First-principles data

Mg₃BeH₄F₄ (space group C2) was studied in GGA-PBEsol, where its formation energy per atom equals -1.66 eV atom⁻¹.
Al₂SSe₂ (space group Cm) was studied in r2SCAN meta-GGA, where its formation energy per atom equals -1.08 eV atom⁻¹.
Mg₆RhIn₂ (space group P6̄2m) was studied in SCAN, where its formation energy per atom equals -0.33 eV atom⁻¹.
CsIBr2 (space group P63/mmc) was studied in rev-vdW-DF2, where its formation energy per atom equals -1.19 eV atom⁻¹.
Within GGA-PBEsol, Zr₃Hf₂NbN₆ (space group P3m1) is found to have a formation energy per atom of -1.79 eV atom⁻¹.
Within r2SCAN meta-GGA, Ca₃Mg₃Ga₂ (space group P6̄2m) is found to have a formation energy per atom of -0.25 eV atom⁻¹.
Within BEEF-vdW, TaNbMoSi₆ (space group P2) is found to have a formation energy per atom of -0.47 eV atom⁻¹.
Al3ScO6 (space group R-3) was studied in MACE-MPA-0 (machine-learned potential), where its formation energy per atom equals -3.09 eV atom⁻¹.